tetragonal Hf2Pd9Sn (P4/mmm), Au dopant on a Pd site (site 1 of 4), 1 in every 18 substituted by DFT-r2SCAN → density of electronic states g(E) within roughly 0.4 eV on either side of the Fermi level 0.241 states/eV per atom
rhombohedral Fe3Ge2Ti2 (R3m), neutral native Ge interstitial, cell size N_atoms = 28 by DFT-PBEsol → density of electronic states g(E) within roughly 0.4 eV on either side of the Fermi level 0.732 states/eV per atom, total spin moment per cell 0.000 Bohr magnetons, maximum local spin moment 0.000 Bohr magnetons
tetragonal CrPt9Sc2 (P4/mmm), neutral Pt vacancy (site 1 of 4), cell size N_atoms = 24 by r2SCAN+rVV10 → density of electronic states g(E) within roughly 0.4 eV on either side of the Fermi level 0.747 states/eV per atom, spin polarization around the Fermi energy 26.85 %, total spin moment per cell 4.376 Bohr magnetons, maximum local spin moment 3.174 Bohr magnetons
tetragonal AuNiPd2 (P4/mmm) by r2SCAN-L → density of electronic states g(E) within roughly 0.4 eV on either side of the Fermi level 0.903 states/eV per atom, maximum local spin moment 0.897 Bohr magnetons
Ba2CoZnN (P4/mmm), Al substituting for Zn, 1 in 6 by DFT-r2SCAN → density of electronic states g(E) within roughly 0.4 eV on either side of the Fermi level 0.602 states/eV per atom
orthorhombic ordered InP0.5Sb0.5 (Amm2) by DFT-r2SCAN → density of electronic states g(E) within roughly 0.4 eV on either side of the Fermi level 0.395 states/eV per atom
Hf3TiBi2P2 (P3m1), O substituting for P (next to 3 Hf and 3 Ti), 12.5% O by DFT-HSE06 → density of electronic states g(E) within roughly 0.4 eV on either side of the Fermi level 0.286 states/eV per atom
Fe6AlGe (P-6m2) by DFT-HSE06 → density of electronic states g(E) within roughly 0.4 eV on either side of the Fermi level 0.397 states/eV per atom, spin polarization around the Fermi energy -37.81 %, maximum local spin moment 2.927 Bohr magnetons
rhombohedral CoPdSi4 (R-3m), neutral Pd vacancy, cell size N_atoms = 24 by HSE12 → density of electronic states g(E) within roughly 0.4 eV on either side of the Fermi level 0.171 states/eV per atom
monoclinic Al4CaCuPtSr (Pm) by DFT-r2SCAN → density of electronic states g(E) within roughly 0.4 eV on either side of the Fermi level 0.395 states/eV per atom, E_mix (ref. Sr2PtCuAl4 and Ca2PtCuAl4, both Amm2) 9.473 meV atom⁻¹
tetragonal Ba8Bi5Se (I-4), neutral Bi vacancy (site 2 of 2), cell size N_atoms = 28 by optB88-vdW → density of electronic states g(E) within roughly 0.4 eV on either side of the Fermi level 0.131 states/eV per atom
rhombohedral AgAl3Ti2 (R-3m), Hg dopant on an Al site, 1 in every 12 substituted by DFT-PBEsol → density of electronic states g(E) within roughly 0.4 eV on either side of the Fermi level 0.877 states/eV per atom, spin polarization around the Fermi energy -5.54 %, total spin moment per cell 2.59 Bohr magnetons, maximum local spin moment 0.296 Bohr magnetons
hexagonal FeGaIr (P-62m), neutral O at an interstitial site, cell size N_atoms = 27 by DFT-r2SCAN → density of electronic states g(E) within roughly 0.4 eV on either side of the Fermi level 0.399 states/eV per atom, spin polarization around the Fermi energy -20.97 %, total spin moment per cell 31.01 Bohr magnetons, maximum local spin moment 3.259 Bohr magnetons
L12 Al3Ti, Cd dopant on a Ti site, 11.1% Cd doping by DFT-r2SCAN → density of electronic states g(E) within roughly 0.4 eV on either side of the Fermi level 0.462 states/eV per atom
tetragonal RhRuZr4 (P4/mmm), neutral Rh vacancy, cell size N_atoms = 24 by DFT-r2SCAN → density of electronic states g(E) within roughly 0.4 eV on either side of the Fermi level 0.806 states/eV per atom
Ba2InGa7 (P-4m2), neutral Ga vacancy (site 4 of 5), 30-atom cell by BEEF-vdW → density of electronic states g(E) within roughly 0.4 eV on either side of the Fermi level 0.334 states/eV per atom